r²SCAN gives CeCrOS2 (C2/m) a mean Bader basin volume (Ce) of 17.7 Å³, a mean Bader basin volume (Cr) of 9.6 Å³, a mean Bader basin volume (O) of 11.7 Å³ and a mean Bader basin volume (S) of 22.9 Å³. r²SCAN gives Nb6CrGa (Pm-3) a mean Bader basin volume (Nb) of 17.2 Å³, a mean Bader basin volume (Cr) of 15.4 Å³ and a mean Bader basin volume (Ga) of 18.3 Å³. r²SCAN predicts that BaAg9Zn3 (C2/m) has a mean Bader basin volume (Ba) of 24.7 Å³, a mean Bader basin volume (Ag) of 19.5 Å³ and a mean Bader basin volume (Zn) of 14.6 Å³. r²SCAN+U predicts that FeTiTaO6 (P42nm) has a mean Bader basin volume (Fe) of 7.6 Å³, a mean Bader basin volume (Ti) of 6.8 Å³, a mean Bader basin volume (Ta) of 8.9 Å³ and a mean Bader basin volume (O) of 12.5 Å³. r²SCAN gives TmMg2 Laves phase a mean Bader basin volume (Tm) of 25.3 Å³ and a mean Bader basin volume (Mg) of 19.3 Å³. r²SCAN gives Ba2SrPd4Sn3 (P-4m2) a mean Bader basin volume (Ba) of 27.6 Å³, a mean Bader basin volume (Sr) of 18.9 Å³, a mean Bader basin volume (Pd) of 26.2 Å³ and a mean Bader basin volume (Sn) of 26.9 Å³. r²SCAN predicts that Sc5CAs2 (Pbam) has a mean Bader basin volume (Sc) of 12.9 Å³, a mean Bader basin volume (C) of 20.1 Å³ and a mean Bader basin volume (As) of 30.0 Å³. r²SCAN gives Ba2Cu3VS6 (C2/c) a mean Bader basin volume (Ba) of 27.4 Å³, a mean Bader basin volume (Cu) of 12.8 Å³, a mean Bader basin volume (V) of 9.3 Å³ and a mean Bader basin volume (S) of 26.9 Å³. r²SCAN gives Li3Ca2IrO6 (C2/m) a mean Bader basin volume (Li) of 3.3 Å³, a mean Bader basin volume (Ca) of 11.3 Å³, a mean Bader basin volume (Ir) of 11.6 Å³ and a mean Bader basin volume (O) of 15.1 Å³. r²SCAN predicts that CuSeS (Pmn21) has a mean Bader basin volume (Cu) of 11.5 Å³, a mean Bader basin volume (Se) of 22.1 Å³ and a mean Bader basin volume (S) of 20.2 Å³. r²SCAN gives Ba2Ir2Zn3Ga (Cm) a mean Bader basin volume (Ba) of 28.1 Å³, a mean Bader basin volume (Ir) of 26.3 Å³, a mean Bader basin volume (Zn) of 18.5 Å³ and a mean Bader basin volume (Ga) of 19.7 Å³. r²SCAN+rVV10 predicts that C13H14O2 (P21) has a mean Bader basin volume (C) of 9.6 Å³, a mean Bader basin volume (H) of 6.5 Å³ and a mean Bader basin volume (O) of 16.3 Å³.